Simulation summary

r²SCAN gives hafnium titanate in Cm (+2% biaxial strain in the (010) plane) a volume of 14 Å³/atom.
LDA gives YCd4PO4 in P4/mmm (+2.4% biaxial strain in the (001) plane, other dimensions held) (remark: doubtful: the k-mesh, or the interpolation on it, may be too coarse) a density of states at the Fermi level of 0.015 states/eV per atom.
HSE06 predicts that Pb2TiTaO6 in P4/mmm has a calculated band gap of 0.0 eV.
GGA-PBEsol gives Pb3S2Se in P-3m1 (remark: without LO-TO splitting) a highest zone-center phonon frequency of 228 cm-1.
GGA-PBEsol gives Mn2SSe in P-6m2 (at 20 GPa) a change in volume of -23.57 %.
r²SCAN predicts that W3MoO12 in P4 has a volume of 14 Å³/atom.
LDA gives Cd4HfSnO8 in P2/m a calculated band gap of 0.9 eV.
GGA-PBEsol predicts that Mg5Zn3O8 in R3m (-2.25% biaxial strain in the (0001) plane) has a strain normal to the (0001) plane of 1.232 %.
r²SCAN predicts that Ga6Al2P7As in P3m1 (+2.25% biaxial strain in the (0001) plane) has a volume of 21 Å³/atom.
PBE+U predicts that Sr2BiNiO5 in Ima2 has a largest spin moment on one atom of 1.770 μB.
PBE+U predicts that Zn2Fe2Ir2O9 in P-3c1 has a volume of 11 Å³/atom.
r²SCAN gives Th2Sn3Bi3 in R-3m (-3% uniaxial strain along [0001]) a lattice constant a of 6.940 Å, a lattice constant c of 16.30 Å, a density of 10.60 g/cm³, a mean distance to the nearest neighbour of 3.375 Å, a shortest distance from Bi to its first shell of neighbours of 3.375 Å and a longest distance from Bi to its first shell of neighbours of 3.470 Å.
MACE-MPA-0 (machine-learned potential) gives SrPd2Ga2 in I4/mmm a bulk modulus of 58 GPa.
GGA-PBEsol gives TlInSSe in P4/mmm a formation energy of -0.4 eV/atom.
GGA-PBEsol gives Li2CdZnP2 in R3m (+2% biaxial strain in the (0001) plane, other dimensions held) (remark: without LO-TO splitting) a highest zone-center phonon frequency of 381 cm-1.
GGA-PBEsol predicts that W2MoCo in Fm-3m (-0.8% uniaxial strain along [111]) has a calculated band gap of 0.0 eV.